DFT results

Crystal	Symmetry	Method	Remark	CBM effective mass [mₑ]
Sr3LaY3O9	#146	PBEsol	-	0.43
Sr4BiTe2Br	#139	GAM	-	0.16
potassium hexafluoroiodate	#148	HLE16	doubtful	5.02
SrMgS2	#123	rMGGAC	doubtful	0.35
Mg3CdS3Se	#8	PBEsol	-	0.21
LiHfPtIn	#216	HSE06	-	1.06
lead metatantalate	#123	PBEsol	doubtful	0.43
SrMoSe4	#88	PBEsol	doubtful: the gap is so narrow that the bands may be inverted	0.75
Rb3SO4F	#215	PBEsol	-	0.49
BaSrBi2O2Se3	#8	PBEsol	doubtful	0.32
Ge6SSe4Te	#156	r2SCAN	doubtful: it relaxed to a cell whose proportions differ from the given one's by over 8%	0.25
Cd3PbSn2S6	#6	HSE06	-	0.32
Sr2CaBN3	#123	LDA	-	0.29
H2Pb2SOI2	#8	optPBE-vdW	-	0.38
BeMn2O3	#44	r2SCAN	not the ground state	0.27
SbAlF6	R-3	HSE06	doubtful	0.91